Computed values

DD-PBE0 on HSE06 geometries predicts that a pair made of sodium substituting for magnesium and sodium substituting for magnesium in rock-salt magnesium oxide (charge -1, spin 1/2, about C2v symmetry, nucleus: Mg with 6 O at 2.07 to 2.19 Å, 2.19 Å from the atom with the most spin, mean of 2 alike) (remark: HSE06, which gave the structure, may spread the hole too far) has a ²⁵Mg NQCC of 4.76 MHz and a net spin within the atom's Voronoi cell of -0.004 electrons. r2SCAN on HSE06 geometries predicts that a pair made of magnesium substituting for aluminum and zinc substituting for aluminum in wurtzite aluminum nitride (charge -1, spin 1/2, about Cs symmetry, nucleus: Mg with 4 N at 2.00 to 2.07 Å, part of the defect, 2.05 Å from the atom with the most spin) has a ²⁵Mg NQCC of 7.49 MHz and a net spin within the atom's Voronoi cell of 0.006 electrons. r2SCAN on HSE06 geometries predicts that a pair made of carbon substituting for nitrogen and magnesium substituting for silicon in beta-silicon nitride (charge 0, spin 1/2, on the N site with 3 Si at a mean 1.73 Å, about C1 symmetry, nucleus: Mg with 3 N at 1.90 to 1.92 Å and 1 C at 2.27 Å, part of the defect, 2.27 Å from the atom with the most spin) has a ²⁵Mg NQCC of 23.7 MHz and a net spin within the atom's Voronoi cell of 0.051 electrons. DD-PBE0 on HSE06 geometries predicts that Mg on Al's site next to Mg on Al's site in theta-Al2O3 in C2/m (charge +1, spin 3/2, on the Al site with 4 O at a mean 1.77 Å and the Al site with 6 O at a mean 1.93 Å, about C1 symmetry, nucleus: Mg with 4 O at 1.85 to 1.93 Å, part of the defect, 1.91 Å from the atom with the most spin) has a ²⁵Mg NQCC of -11.2 MHz and a net spin within the atom's Voronoi cell of -0.009 electrons. r2SCAN on HSE06 geometries predicts that a pair made of magnesium substituting for gallium and sulfur substituting for oxygen in monoclinic gallium oxide (charge 0, spin 1/2, on the O site with 3 Ga at a mean 1.91 Å and the Ga site with 6 O at a mean 2.00 Å, about C1 symmetry, nucleus: Mg with 5 O at 1.97 to 2.14 Å and 1 S at 2.55 Å, part of the defect, 2.55 Å from the atom with the most spin) (remark: this charge is never the stable one) has a ²⁵Mg NQCC of 6.69 MHz and a net spin within the atom's Voronoi cell of 0.034 electrons. PBEsol on HSE06 geometries predicts that a pair made of magnesium at a substitutional site and silicon at a substitutional site in cubic diamond (carbon) (charge -1, spin 1/2, about Cs symmetry, nucleus: Mg with 9 C at 1.80 to 2.22 Å and 1 Si at 2.22 Å, part of the defect, 1.8 Å from the atom with the most spin) has a ²⁵Mg NQCC of -16.2 MHz and a net spin within the atom's Voronoi cell of 0.026 electrons.